Calculated properties

Se-doped Si (Fd-3m, 7.7×10²⁰ cm⁻³, 1.56 at.% substitutional Se), periodic charge-neutral doping, pristine r2SCAN lattice constants, SOC not included
functional: TASK on r²SCAN geometries
remark: not checked against measurements; a negative gap means that bands overlap; its carriers are neither clearly free nor bound
computed HOMO–LUMO gap of the doped supercell over the sampled k-points: -0.102 eV

O-substituted 2H-MoS2 (P63/mmc, 6.25% of the S sublattice, 2.3×10²¹ dopants/cm³), periodically doped bulk layered solid, neutral dopants, cell held at the pristine r2SCAN+rVV10 size and shape, no spin-orbit interaction
functional: HSE06 on r²SCAN+rVV10 geometries
remark: not checked against measurements; other states lie between the host-like edges
computed HOMO–LUMO gap of the doped supercell over the sampled k-points: 1.116 eV

S-doped Ge (Fd-3m, 6.8×10²⁰ cm⁻³, 1.56 at.% substitutional S), periodically doped with neutral impurities, r2SCAN cell parameters from before doping, excluding SOC, CB edge read at the L point
functional: HSE06 on r²SCAN geometries
remark: not checked against measurements; its carriers are neither clearly free nor bound
computed HOMO–LUMO gap of the doped supercell over the sampled k-points: 0.016 eV

GaAlAs2 (P-4m2) with a substitutional O concentration of 3.4×10²⁰/cm³ (1.56% of As lattice sites), ordered alloy, periodic array of neutral dopants, at the undoped r2SCAN lattice, site symmetry mm2, no spin-orbit coupling
functional: TASK on r²SCAN geometries
remark: not checked against measurements; another form is close in energy, and other methods may prefer it; other states lie between the host-like edges
computed HOMO–LUMO gap of the doped supercell over the sampled k-points: 0.501 eV